Simulation summary

Compound  System  Functional  Remark  up-polarity energy with respect to down polarity [J/m²]
ferroelectric o-phase (Pca21) Hf0.5Zr0.5O2 (001) layer between two grounded O-terminated RuO2 (100) contacts  8 cation planes thick, ordered alloy, rutile RuO2 strained to fit the film, abrupt single-domain model, polarization counted from cubic fluorite, with 1/2 O removed and 1/2 F added for each outermost cation at its top interface  r2SCAN+rVV10  not checked against measurements; an electrode reconstructed; an energy is sensitive to spin  0.34
a shorted capacitor of wurtzite Al0.67Sc0.33N (0001) on Pt(111) and under Nb-ended NbN(111)  8 cation planes thick, ordered alloy with zigzag chains of the rarer cation, fcc Pt and rock-salt NbN strained to fit the film, abrupt single-domain model  LDA on r2SCAN+rVV10 geometries  not checked against measurements; the top electrode is strained by up to 5.0%  2.19
tetragonal PbTiO3(001) film (space group P4mm) between two short-circuited RuO2-terminated SrRuO3(001) electrodes  t = 17 cation planes, PbO termination, cubic SrRuO3 perovskite electrodes at the film's in-plane lattice constant, abrupt monodomain slab, complete Ca substitution of the film's top terminal cation plane  LDA on r2SCAN+rVV10 geometries  not checked against measurements  -0.11
a shorted capacitor of polar (Pca21) Hf0.5Zr0.5O2 (001) between Mo(110) electrodes  8 cation planes thick, ordered alloy, bcc Mo strained to fit the film, abrupt single-domain model, polarization counted from cubic fluorite, with Mg in place of all the outermost cations and 1 O removed for each outermost cation at its top interface  PBEsol with a finer k-mesh on r2SCAN+rVV10 geometries  not checked against measurements  -0.24